Simulation summary

According to PET-OMat-S+D3(BJ) (machine-learned potential), Rb2PdC2 (space group P-3m1) (on the lattice of K2PdC2) has an elastic constant C44 of 7.90 GPa and a Poisson's ratio (Hill average) of 0.355.